Calculated properties

Within r²SCAN, a Zr interstitial in monoclinic ZrO₂ (P2₁/c) (charge +4, atom: Zr with 7 O at 2.08 to 2.22 Å, 3.3 Å from the defect) is found to have a Bader charge of Zr (ground state) of 2.67 e and a change in the Bader charge of Zr (from the perfect crystal) of 0.01 e.